DFT results

organosilicate glass (SiCOH) with two methyl groups to three Si (modelled as Si27C18O45H54), reaction Si-O + H2S → Si-SH + H-O of one molecule with one Si-O bond, at one 1.63 Å bond picked for a low transition state, with the attacked Si bonded to 4 O, and the leaving O to 2 Si at an angle of 126° to the bond, at the transition state by r2SCAN+rVV10 (remark: the glass is a bond-switching model) -> Bader charge on the attacked Si atom 3.14 e, leaving O Bader charge -1.54 e, QTAIM charge of the molecule's S atom -0.49 e, q_Bader(transferred H) 0.53 e